Computed values

## Pb2MgN6C6O6 (space group R-3), on the lattice of Ba2MgN6C6O6
HSE06 hybrid DFT results
calculated band-gap energy: 4.9 eV

## Sc2ZrPd2Pt (space group Immm)
DFT-LDA results
remark: doubtful: it includes the strain energy of another functional's geometry
energy relative to the composition-weighted average of Sc2ZrPt3 and Sc2ZrPd3 in their Immm forms: 10.63 meV/atom

## ScAl4As5 (space group I-4)
r2SCAN meta-GGA results
remark: without LO-TO splitting
highest-frequency Γ mode without LO–TO splitting: 344 1/cm

## RuAs4 (space group P-1)
HSE06 hybrid DFT results
highest Γ-point phonon frequency of the simulation cell: 312.2 1/cm